Calculated properties

According to DFT-HSE06, NaGa5S9 [P1] (closely spaced impurity pair) (remark: doubtful: it includes the strain energy of another functional's geometry) has an interaction energy of the pair (negative for attraction) of 0.612 eV.